At the r2SCAN level, the (10-10) surface of Co1 W1 (R-3m) (3.9 Å film) shows a magnetization M of 0.75 μB per atom.